Calculated properties

CuRhSnSe4 (Imma, #74) by r2SCAN → Pugh ratio (K/G) 2.09, longitudinal wave velocity 4.45 km s⁻¹, speed of sound (transverse waves) 2.40 km s⁻¹, mean acoustic wave velocity 2.68 km s⁻¹, Debye temp. 286 K, minimum lattice contribution to the thermal conductivity 0.66 W/(m K)
BaPtIn3 (I4mm) by r2SCAN (remark: metallic, and in good metals electrons carry most of the heat) → Pugh ratio (K/G) 2.53, longitudinal wave velocity 3.29 km s⁻¹, speed of sound (transverse waves) 1.67 km s⁻¹, mean acoustic wave velocity 1.88 km s⁻¹, Debye temp. 186 K, minimum lattice contribution to the thermal conductivity 0.41 W/(m K)
CaCoIrGe2 (I-4m2, #119) by r2SCAN (remark: metallic, and in good metals electrons carry most of the heat) → Pugh ratio (K/G) 1.58, longitudinal wave velocity 4.83 km s⁻¹, speed of sound (transverse waves) 2.83 km s⁻¹, mean acoustic wave velocity 3.14 km s⁻¹, Debye temp. 363 K, minimum lattice contribution to the thermal conductivity 0.88 W/(m K)
ZrRh2In2 (P-3m1) by r2SCAN (remark: metallic, and in good metals electrons carry most of the heat) → Pugh ratio (K/G) 2.98, longitudinal wave velocity 4.71 km s⁻¹, speed of sound (transverse waves) 2.27 km s⁻¹, mean acoustic wave velocity 2.55 km s⁻¹, Debye temp. 282 K, minimum lattice contribution to the thermal conductivity 0.71 W/(m K)
Sr3Rh2Zn (R-3c) by r2SCAN (remark: metallic, and in good metals electrons carry most of the heat) → Pugh ratio (K/G) 2.26, longitudinal wave velocity 3.74 km s⁻¹, speed of sound (transverse waves) 1.98 km s⁻¹, mean acoustic wave velocity 2.21 km s⁻¹, Debye temp. 217 K, minimum lattice contribution to the thermal conductivity 0.47 W/(m K)
Ag3F4 (P6_3/m, #176) by r2SCAN (remark: metallic, and in good metals electrons carry most of the heat) → Pugh ratio (K/G) 10.8, longitudinal wave velocity 3.48 km s⁻¹, speed of sound (transverse waves) 1.00 km s⁻¹, mean acoustic wave velocity 1.14 km s⁻¹, Debye temp. 137 K, minimum lattice contribution to the thermal conductivity 0.49 W/(m K)
Sr2CoF6 (P2_1/c, #14) by r²SCAN+U → Pugh ratio (K/G) 1.97, longitudinal wave velocity 4.10 km s⁻¹, speed of sound (transverse waves) 2.26 km s⁻¹, mean acoustic wave velocity 2.52 km s⁻¹, Debye temp. 306 K, minimum lattice contribution to the thermal conductivity 0.80 W/(m K)
CaMgIn5 (P4/mmm, #123) by r2SCAN (remark: metallic, and in good metals electrons carry most of the heat) → Pugh ratio (K/G) 2.42, longitudinal wave velocity 3.29 km s⁻¹, speed of sound (transverse waves) 1.70 km s⁻¹, mean acoustic wave velocity 1.90 km s⁻¹, Debye temp. 191 K, minimum lattice contribution to the thermal conductivity 0.42 W/(m K)